| compound | symmetry | theory | bulk modulus B_0 [GPa] |
|---|---|---|---|
| Mn5H2F8 | C2/m | r2SCAN+U | 69 |
| Hf4CN3 | Pm-3m | r²SCAN | 275 |
| CaIn2Te3 | P-3m1 | r2SCAN+rVV10 | 44 |
| Ga2GeSbAs | Imm2 | r2SCAN+rVV10 | 65 |